Calculated properties

| compound | space group | functional | energy of mixing ΔE_mix (reference states: SiC and GeC, both in space group P42/mnm) [meV per atom] |
|---|---|---|---|
| ordered Si0.75Ge0.25C | Amm2 | RPA@r2SCAN | 8.639 |
| SiGeC2 | Pmn21 | RPA@r2SCAN | 14.34 |